Calculated properties

formula	space group	method	remark	energy of mixing from Ga2AlP3 and In2AlP3 in the Imm2 structure [meV/atom]
InGa3Al2P6	P1	hybrid DFT (HSE06)	doubtful: it includes the strain energy of another functional's geometry	7.962